{"compound": "WC-type NbN", "method": "r2SCAN meta-GGA", "abs(C_Q) for N [MHz]": 0.108, "highest N NQR frequency [MHz]": 0.081}
{"compound": "F8 O1 Sb2", "space_group": "C2/m", "method": "r2SCAN+rVV10", "average Bader volume of Sb [Å3]": 8.2, "average Bader volume of O [Å3]": 15.5, "average Bader volume of F [Å3]": 14.9}
{"compound": "P1 S3 Se1", "space_group": "P21/c", "method": "r2SCAN+rVV10", "in-plane electron effective mass [m_0]": 0.56, "electron density-of-states effective mass [m_0]": 1.4, "effective density of states in the conduction band at 300 K [cm^-3]": 4.1e+19, "CB1–CB2 separation [eV]": 0.23, "m_h* [m_0]": 1.9, "in-plane hole mass [m_0]": 2.3}
{"compound": "C24H32CdN4O14S2", "space_group": "P-1", "method": "r2SCAN+rVV10", "formation energy from the elements [eV per atom]": -0.5}